DFT results

| Crystal | Symmetry | System | Method | Remark | Result | expt. |
|---|---|---|---|---|---|---|
| Al4 Ce1 Sc3 | R3̄m, no. 166 | - | r²SCAN | - | modulus of rigidity (G) 42 GPa; E 107 GPa | - |
| Cl4 Lu1 Na1 | P2/c, no. 13 | - | r²SCAN+rVV10 | - | ρ_calc 3.65 g cm⁻³; decomposition energy (negative if stable) 0 meV atom⁻¹; cohesive energy 4.30 eV atom⁻¹ | - |
| TlLu2AsS2 | P-3m1 | - | rev-vdW-DF2 | - | enthalpy of formation -1.51 eV atom⁻¹ | - |
| KOH·2H₂O | P4mm, no. 99 | compare: mixture | LDA | - | V0 (LDA) 8.10 A^3/atom; formation energy in the local density approximation -1.432 eV atom⁻¹ | KOH(H2O)2 (phase not stated): formation enthalpy = -251.2 kcal/mol (298.15 K) |
| zircon-type TbCrO₄ | - | - | r²SCAN+U | - | enthalpy of formation -2.81 eV atom⁻¹ | - |
| Mn1 N3 Sr3 | P6₃/m, no. 176 | - | r²SCAN | - | enthalpy of formation -0.88 eV atom⁻¹ | - |
| Ge3 La1 Y1 | C222₁, no. 20 | compare: mixture | LDA against the same mixture | - | LDA energy relative to the mixture of competing phases 52 meV atom⁻¹ | - |
| Co2 Cs3 O5 | Pm, no. 6 | - | r²SCAN+U | the magnetic order is undecided | max. atomic moment 2.88 μB; μ_0M_s 0.05 T; E(lowest non-FM order) − E(FM) -266 meV per magnetic atom | - |
| cubic elpasolite Cs₂NaYF₆ | - | - | r²SCAN0 | - | net magnetization 0.00 μB per atom | - |
| YAuSi | P-6m2 | - | r²SCAN | - | decomposition energy (negative if stable) 8 meV atom⁻¹; density of states at the Fermi energy 0.49 per eV per atom | - |
| Mn3SnC | R-3m | - | PBE | - | enthalpy of formation -0.01 eV atom⁻¹ | - |
| I2 Yb1 | Pnma, no. 62 | - | r²SCAN+rVV10 | - | average volume per atom 34.8 A^3/atom | - |